{"compound": "Ti4RhCo", "space_group": "P4/mmm, no. 123", "method": "LDA", "DOS near EF (about ±0.4 eV) [states/eV per atom]": 0.844}